Simulation summary

When the CH2CH* fragmentation step giving CH2* + CH* on an Mo(321) slab is calculated with harmonic transition-state theory on rev-vdW-DF2 (remark: this method missed its lab check on barriers; the barrier may be too low, as DFT didn't follow the whole path), the log10 of the forward rate constant in s⁻¹ at 200 °C is 5.5, the log10 of the forward rate constant in s⁻¹ at 300 °C is 6.9, the log10 of the forward rate constant in s⁻¹ at 400 °C is 8.0 and the 300 °C reverse rate constant per site at unit coverages, log10(k/s⁻¹) is 4.4.
When CH3CH2CH2CH2* → CH3CH2CH2CH* + H* on Al/Ir-terminated IrAl(110) is calculated with harmonic transition-state theory on optB88-vdW//rev-vdW-DF2 (remark: the same calculation in rev-vdW-DF2 missed its lab check on barriers), the log10 of the forward rate constant in s⁻¹ at 200 °C is 7.0, the log10 of the forward rate constant in s⁻¹ at 300 °C is 8.2, the log10 of the forward rate constant in s⁻¹ at 400 °C is 9.0 and the 300 °C reverse rate constant per site at unit coverages, log10(k/s⁻¹) is 7.6.
When the loss of one Br atom from adsorbed AlBr3 to the W(110) surface, leaving AlBr2* and Br* is calculated with harmonic transition-state theory on optB88-vdW//rev-vdW-DF2 (remark: the same calculation in rev-vdW-DF2 missed its lab check on barriers; a pose with a barely broken bond is lower), the log10 of the forward rate constant in s⁻¹ at 200 °C is 12.3, the log10 of the forward rate constant in s⁻¹ at 300 °C is 12.3 and the log10 of the forward rate constant in s⁻¹ at 400 °C is 12.3.
We ran harmonic transition-state theory on optB88-vdW//rev-vdW-DF2 on the reaction Al(acac)I2* → AlI2* + acac* on Al/Ni-terminated NiAl(110) (acac: acetylacetonate) (remark: the same calculation in rev-vdW-DF2 missed its lab check on barriers; the path may rise further; only an estimate, as no saddle converged; further bonds break past the saddle) and found that its log10 of the forward rate constant in s⁻¹ at 200 °C is 6.4, its log10 of the forward rate constant in s⁻¹ at 300 °C is 7.6, its log10 of the forward rate constant in s⁻¹ at 400 °C is 8.4, its 300 °C reverse rate constant per site at unit coverages, log10(k/s⁻¹) is 5.9 and its log10 of the reaction probability per incident gas molecule at 300 °C is -3.7.
We ran harmonic transition-state theory on optB88-vdW//rev-vdW-DF2 on SiHCl3_ads → SiHCl2_ads + Cl_ads on silicon-terminated Mo3Si(110) (remark: the same calculation in rev-vdW-DF2 missed its lab check on barriers; DFT didn't follow the whole path) and found that its log10 of the forward rate constant in s⁻¹ at 200 °C is 11.8, its log10 of the forward rate constant in s⁻¹ at 300 °C is 11.8, its log10 of the forward rate constant in s⁻¹ at 400 °C is 11.9, its 300 °C reverse rate constant per site at unit coverages, log10(k/s⁻¹) is 4.6 and its log10 of the reaction probability per incident gas molecule at 300 °C is -0.1.
We ran harmonic transition-state theory on rev-vdW-DF2 on the reaction Ni(Me-amd)2* → Ni(CH3NC(CH3)NCH2)(Me-amd)* + H* on Ni/Si-terminated NiSi(111) (Me-amd: N,N'-dimethylacetamidinate) (remark: this method missed its lab check on barriers) and found that its log10 of the forward rate constant in s⁻¹ at 200 °C is -1.2, its log10 of the forward rate constant in s⁻¹ at 300 °C is 1.2, its log10 of the forward rate constant in s⁻¹ at 400 °C is 2.8, its 300 °C reverse rate constant per site at unit coverages, log10(k/s⁻¹) is -8.9 and its log10 of the reaction probability per incident gas molecule at 300 °C is 0.0.
We ran harmonic transition-state theory on r2SCAN+rVV10//rev-vdW-DF2 on the reaction CH3C(CH2)NCCHN* → CH3C(CH)NCCHN* + H* on Co/Si-terminated CoSi(100) (remark: the same calculation in rev-vdW-DF2 missed its lab check on barriers; the slab's lower magnetic state isn't used) and found that its log10 of the forward rate constant in s⁻¹ at 200 °C is 6.9, its log10 of the forward rate constant in s⁻¹ at 300 °C is 8.2, its log10 of the forward rate constant in s⁻¹ at 400 °C is 9.1 and its 300 °C reverse rate constant per site at unit coverages, log10(k/s⁻¹) is 11.8.
We ran harmonic transition-state theory on optB88-vdW//rev-vdW-DF2 on the reaction CN* → C* + N* on Si-terminated ZrSi2(021) (axes c < a < b) (remark: the same calculation in rev-vdW-DF2 missed its lab check on barriers) and found that its log10 of the forward rate constant in s⁻¹ at 200 °C is -3.5, its log10 of the forward rate constant in s⁻¹ at 300 °C is -0.8, its log10 of the forward rate constant in s⁻¹ at 400 °C is 1.2 and its 300 °C reverse rate constant per site at unit coverages, log10(k/s⁻¹) is -8.6.
When *Al(C2H5)2 + *TiI4 → *Al(C2H5)2I + *TiI3 on Al-terminated Al3Ti(110) is calculated with harmonic transition-state theory on r2SCAN+rVV10//rev-vdW-DF2 (remark: the same calculation in rev-vdW-DF2 missed its lab check on barriers; may include the slab's own magnetism; the saddle is only one stage's, and another may be higher; DFT didn't follow the whole path), the log10(kf/s⁻¹) at 200 °C, per site at unit coverages is 9.9, the log10(kf/s⁻¹) at 300 °C, per site at unit coverages is 10.2, the log10(kf/s⁻¹) at 400 °C, per site at unit coverages is 10.5 and the 300 °C reverse rate constant per site at unit coverages, log10(k/s⁻¹) is 11.0.
When the reaction SiN(C(CH3)(NCH(CH3)2))(CH(CH3)2)* → iPr-amd* + Si* on Ni-terminated δ-Ni2Si(100) (axes b < a < c) (iPr-amd: N,N'-diisopropylacetamidinate) is calculated with harmonic transition-state theory on optB88-vdW//rev-vdW-DF2 (remark: the same calculation in rev-vdW-DF2 missed its lab check on barriers; the surface itself rearranges), the log10 of the forward rate constant in s⁻¹ at 200 °C is 2.5, the log10 of the forward rate constant in s⁻¹ at 300 °C is 4.2, the log10 of the forward rate constant in s⁻¹ at 400 °C is 5.5 and the 300 °C reverse rate constant per site at unit coverages, log10(k/s⁻¹) is 5.7.
When the reaction Ti(N(CH3)2)2Cl2* + Si* → Ti(N(CH3)2)2Cl* + SiCl* on Si-terminated C54-TiSi2(111) is calculated with harmonic transition-state theory on optB88-vdW//rev-vdW-DF2 (remark: the same calculation in rev-vdW-DF2 missed its lab check on barriers; the surface itself rearranges; the barrier may be too low, as DFT didn't follow the whole path), the log10(kf/s⁻¹) at 200 °C, per site at unit coverages is 4.7, the log10(kf/s⁻¹) at 300 °C, per site at unit coverages is 6.2 and the log10(kf/s⁻¹) at 400 °C, per site at unit coverages is 7.2.
We ran harmonic transition-state theory on rev-vdW-DF2 on BHOC(CH3)(CHC(CH3)(O))* → acac* + BH* on Ir(111) (acac: acetylacetonate) (remark: this method missed its lab check on barriers) and found that its log10 of the forward rate constant in s⁻¹ at 200 °C is 5.9, its log10 of the forward rate constant in s⁻¹ at 300 °C is 7.2, its log10 of the forward rate constant in s⁻¹ at 400 °C is 8.0 and its 300 °C reverse rate constant per site at unit coverages, log10(k/s⁻¹) is 7.3.